Calculated properties

[r2SCAN] amorphous multicomponent oxide with In, Ga and Zn cations in a mole ratio of 3:2:1, O atom (bonded to 3 In and 1 Zn; 3.00 Å from the defect) at an O vacancy holding one H (charge -1; as H on metal; the missing O was bonded to 2 In, 1 Ga and 1 Zn; nearest metals Ga at 1.6 Å, In at 2.1 Å, In at 2.2 Å, Zn at 2.9 Å and Zn at 3.0 Å) (remark: not checked against measurements; a learned potential made the glass; it may ionize in a larger cell; metals trap two of the electrons, and in HSE06 such forms are almost never as stable as charge +1; without the cell's charged background, about 0.2 eV higher per unit of positive charge; with the core hole its sign may differ): initial-state O 1s binding-energy shift (relative to its element's mean in the defect-free film) = -0.15 eV, initial-state O 1s binding-energy shift (relative to the same atom without the defect) = -0.25 eV
[r2SCAN] a-GaZnO (Ga:Zn = 1:1), O atom (bonded to 2 Ga and 2 Zn; 2.62 Å from the defect) at interstitial H (charge -1; as a hydroxyl; nearest metals Zn at 2.4 Å, Ga at 2.4 Å, Zn at 2.4 Å, Zn at 2.6 Å and Ga at 3.2 Å) (remark: not checked against measurements; a learned potential made the glass; metals trap two of the electrons; includes a lasting rearrangement of the glass; without the cell's charged background, about 0.2 eV higher per unit of positive charge; with the core hole its sign may differ): initial-state O 1s binding-energy shift (relative to its element's mean in the defect-free film) = -0.39 eV, initial-state O 1s binding-energy shift (relative to the same atom without the defect) = -1.02 eV
[r2SCAN] a-InGaO (In:Ga = 2:1), O atom (bonded to 4 In; 3.90 Å from the defect) at interstitial H (charge +1; as a hydroxyl; nearest metals In at 2.3 Å, In at 2.5 Å, In at 2.8 Å, In at 2.8 Å and In at 2.8 Å) (remark: not checked against measurements; a learned potential made the glass; without the cell's charged background, about 0.2 eV higher per unit of positive charge; with the core hole its sign may differ): initial-state O 1s binding-energy shift (relative to its element's mean in the defect-free film) = -0.36 eV, initial-state O 1s binding-energy shift (relative to the same atom without the defect) = -0.07 eV
[r2SCAN] amorphous multicomponent oxide with In, Ga and Zn cations in a mole ratio of 2:1:2, O atom (bonded to 1 Ga and 2 Zn; 3.06 Å from the defect) at interstitial H (charge -1; as a hydroxyl; nearest metals Ga at 2.3 Å, Zn at 2.4 Å, In at 2.9 Å, Zn at 3.1 Å and In at 3.3 Å) (remark: not checked against measurements; a learned potential made the glass; the structure isn't a minimum in HSE06; metals trap two of the electrons, and in HSE06 such forms are almost never as stable as charge +1; includes a lasting rearrangement of the glass; without the cell's charged background, about 0.2 eV higher per unit of positive charge; with the core hole its sign may differ): initial-state O 1s binding-energy shift (relative to its element's mean in the defect-free film) = -0.03 eV, initial-state O 1s binding-energy shift (relative to the same atom without the defect) = -0.08 eV